* a free-standing (110) film of 8 cation layers cut from polar orthorhombic (Pmn21) HfO2, indexed on a 3.4 × 5.1 × 3.8 Å cell, bare: r²SCAN+rVV10 (remark: not checked against measurements) surface energy (mean of both faces) 1.66 J m-2, energy difference E − Em (m: bulk monoclinic P21/c phase) 411.7 meV per cation, bulk energy of the parent phase with respect to monoclinic P21/c bulk 109.9 meV per cation, magnitude of the vacuum potential step across the slab 0.01 eV
* Pca2_1 ZrO₂ (110) slab in vacuum (5 cation layers), polar axis c, bare: LDA on r²SCAN+rVV10 geometries (remark: not checked against measurements) surface energy (mean of both faces) 1.86 J m-2, energy difference E − Em (m: bulk monoclinic P21/c phase) 905.2 meV per cation, bulk energy of the parent phase with respect to monoclinic P21/c bulk 40.1 meV per cation, magnitude of the vacuum potential step across the slab 0.12 eV